{"compound": "GaInMgS₂Te₂", "space_group": "P1, No. 1", "method": "PET-MAD-S 1.6 (machine-learned potential)", "ΔH_f [eV per atom]": -0.83}
{"compound": "CN₂Nb₂V", "space_group": "I4/mmm, No. 139", "method": "PBEsol", "calculated E_g [eV]": 0.00}
{"compound": "Au₂Mo₃", "space_group": "I4/mmm, No. 139", "method": "r2SCAN", "crystallographic density D_x [g/cm3]": 13.77, "average nearest-neighbour interatomic distance [Å]": 2.704, "lattice parameter along the a axis [Å]": 3.346, "length of lattice vector c [Å]": 14.68, "average distance from the Mo site to its 14 nearest neighbors [Å]": 2.939}
{"compound": "BaNb₂O₈Ti", "space_group": "P-3m1, No. 164", "system": "+1.5% uniaxial strain along [11-20]", "method": "r2SCAN", "average volume per atom [Å^3/atom]": 17.0}
{"compound": "HgTe₅Zn₄", "space_group": "I-4m2, No. 119", "system": "+1.2% shear strain between [100] and [001]", "method": "Stillinger-Weber (force field)", "strain energy [meV per atom]": 0.274, "shearing stress [GPa]": 0.240}
{"compound": "Br₄Na₂Sn", "space_group": "Cmmm, No. 65", "method": "MACE-MPA-0 (machine-learned potential)", "wavenumber of the lowest-lying optical phonon at the Brillouin zone centre (negative if imaginary) [cm-1]": 23.54}
{"compound": "Sr3SSe2", "space_group": "P-3m1", "system": "-0.5% uniaxial strain along [1-100]", "method": "HSE06+BSE", "BSE refractive index at 589 nm": 2.471}
{"compound": "Mn₂S₆Ta", "space_group": "C2/m, No. 12", "method": "rVV10", "bulk modulus B [GPa]": 43}
{"compound": "Pd3Au", "space_group": "I4/mmm", "method": "EAM (force field)", "average volume per atom [Å^3/atom]": 15.3}
{"compound": "Ni₅PSi", "space_group": "P4/mmm, No. 123", "method": "MACE-MPA-0 (machine-learned potential)", "bulk modulus B [GPa]": 197}
{"compound": "Al₃As₅B₂", "space_group": "Imm2, No. 44", "method": "PET-OMat-S (machine-learned potential)", "Debye temperature Θ_D from the average sound velocity [K]": 441.5}
{"compound": "Hg₅MgSe₄Te₂", "space_group": "P3m1, No. 156", "method": "SG4", "remark": "without LO-TO splitting", "ω_max(Γ) [cm-1]": 250}
{"compound": "YSc2InN4", "space_group": "I4/mmm", "method": "LDA", "remark": "doubtful", "harmonic average of the effective mass of holes over crystal directions [m0]": 0.465}
{"compound": "LaMoN3", "space_group": "Pmc21", "system": "+1.6% uniaxial strain along [010]", "method": "r2SCAN", "lattice parameter along the a axis [Å]": 3.833, "b [Å]": 5.847, "length of lattice vector c [Å]": 6.071, "crystallographic density D_x [g/cm3]": 6.759, "average nearest-neighbour interatomic distance [Å]": 1.971, "shortest Mo–neighbor distance in the first coordination shell [Å]": 1.784}
{"compound": "As₂Ga₂In₃P₃", "space_group": "R3m, No. 160", "method": "PET-MAD-S 1.6+D3(BJ) (machine-learned potential)", "remark": "without LO-TO splitting", "ω_max(Γ) [cm-1]": 369}
{"compound": "HfZrMoIr", "space_group": "P4mm", "method": "HSE06", "electronic density of states near the Fermi level (within about 0.2 eV) [states/eV per atom]": 0.637, "average v_F [10⁵ m/s]": 4.198}